First-principles data

LDA gives CoNi4AlSi4 in Cmmm a DOS within ~0.4 eV of E_F of 0.371 states/eV per atom.
PBEsol gives Ti2SiGe in P21/m a DOS within ~0.4 eV of E_F of 0.451 states/eV per atom.
PBE+D3(BJ) predicts that a Cl-for-Se substitution (Cl_Se) (site 7 of 7) in Pt5SSe7Te2 in Cm (14.3% Cl) has a DOS within ~0.4 eV of E_F of 0.350 states/eV per atom.
PBEsol gives a Zr-for-Hf substitution (Zr_Hf) in Hf2Ti3N5 in C2/m (25% Zr) a DOS within ~0.4 eV of E_F of 0.376 states/eV per atom.